[transition-state theory on rev-vdW-DF2//r2SCAN+rVV10] α-cristobalite SiO2(101) with a surface NH2 density of 4.9 nm⁻², reaction N-H* + Ru(tmm)(CO)3 → N-Ru(CO)3(tmm·H)* (Ru(tmm)(CO)3 = tricarbonyl(trimethylenemethane)ruthenium), 1.63 nm² cell, gas at 10 Pa (remark: this method missed its lab check on sticking probabilities; a lower path may exist; the product can fall back, so it assumes a further step that takes 1 s; the slab has a lower form; the surface is metastable, as it has a lower form; with estimated vibrations): log10 of the net rate per site in s⁻¹, ignoring competing reactions (150 °C) = -12.9, log10 of the net rate per site in s⁻¹, ignoring competing reactions (250 °C) = -13.1, log10 of the net rate per site in s⁻¹, ignoring competing reactions (350 °C) = -13.2, log10 of the net rate per site in s⁻¹, ignoring competing reactions (450 °C) = -13.2
[transition-state theory on optB88-vdW//r2SCAN+rVV10] clean (111) facet of Cu, reaction Ru(dmpd)2 → C14H21Ru* + H* (by C-H scission; Ru(dmpd)2 = bis(2,4-dimethylpentadienyl)ruthenium) at a full inhibitor layer of aniline (bound by aniline → C6H6N* + ½ H2; 5.4 per nm²), less one molecule per cell,, 1.48 nm² cell, gas at 10 Pa (remark: not checked against measurements; a product has no bond to the surface, and might desorb; with estimated vibrations): log10 of the net rate per site in s⁻¹, ignoring competing reactions (150 °C) = -30.0, log10 of the net rate per site in s⁻¹, ignoring competing reactions (250 °C) = -24.4, log10 of the net rate per site in s⁻¹, ignoring competing reactions (350 °C) = -20.6
[transition-state theory on r2SCAN+rVV10] clean (0001) facet of Ru, reaction [C6H12BO2]* + Ru(tmm)(CO)3 → [C6H12BO2]Ru(tmm)(CO)2* + CO (Ru(tmm)(CO)3 = tricarbonyl(trimethylenemethane)ruthenium) at a full inhibitor layer of pinacolborane (bound by HBpin → BC6H12O2* + ½ H2; 2.5 per nm²), 1.57 nm² cell, gas at 10 Pa (remark: not checked against measurements; a structure isn't fully relaxed; from a constrained structure, not a true saddle; the final products' energy is unknown; with estimated vibrations): log10 of the net rate per site in s⁻¹, ignoring competing reactions (150 °C) = -34.3, log10 of the net rate per site in s⁻¹, ignoring competing reactions (250 °C) = -28.0, log10 of the net rate per site in s⁻¹, ignoring competing reactions (350 °C) = -23.7
[transition-state theory on HSE06-D3(BJ)//r2SCAN+rVV10] hydroxylated monoclinic HfO2(-111), with 2.3 terminal OH and 2.3 bridging OH per nm², reaction Ru(tmm)(CO)3 → Ru(tmm)(CO)2* + CO (Ru(tmm)(CO)3 = tricarbonyl(trimethylenemethane)ruthenium) at a full inhibitor layer of (dimethylamino)trimethylsilane (bound by SiMe3(NMe2) + H* → SiC3H9* + C2H7N; 3.1 per nm²), 1.31 nm² cell, gas at 10 Pa (remark: not checked against measurements; from a constrained structure, not a true saddle; the final products' energy is unknown; with estimated vibrations): log10 of the net rate per site in s⁻¹, ignoring competing reactions (150 °C) = -53.5, log10 of the net rate per site in s⁻¹, ignoring competing reactions (250 °C) = -43.4, log10 of the net rate per site in s⁻¹, ignoring competing reactions (350 °C) = -36.6
[transition-state theory on r2SCAN+rVV10] bare TiN(100), reaction MoO2Cl2 → MoO2Cl* + Cl* at a full inhibitor layer of iodoethane (bound by EtI → C2H5* + I*; 1.7 per nm²), 1.78 nm² cell, gas at 10 Pa (remark: not checked against measurements; the product can fall back, so it assumes a further step that takes 1 s; with estimated vibrations): log10 of the net rate per site in s⁻¹, ignoring competing reactions (250 °C) = -1.0, log10 of the net rate per site in s⁻¹, ignoring competing reactions (400 °C) = -0.5, log10 of the net rate per site in s⁻¹, ignoring competing reactions (550 °C) = -0.2
[transition-state theory on rev-vdW-DF2//r2SCAN+rVV10] clean (110) facet of W, reaction [C8H18O3P]H* + MoCl5 → [C8H18O3P]MoCl4* + HCl at a full inhibitor layer of octylphosphonic acid (bound by OctPO3H2 → PC8H18O3* + ½ H2; 5.4 per nm²), 1.48 nm² cell, gas at 10 Pa (remark: not checked against measurements; each molecule is taken to wait as the bound ion; from a constrained structure, not a true saddle; the adsorbed precursor is ionized, so this holds only at about one per cell; the final products' energy is unknown; with estimated vibrations): log10 of the net rate per site in s⁻¹, ignoring competing reactions (250 °C) = -24.1, log10 of the net rate per site in s⁻¹, ignoring competing reactions (400 °C) = -18.9, log10 of the net rate per site in s⁻¹, ignoring competing reactions (550 °C) = -15.7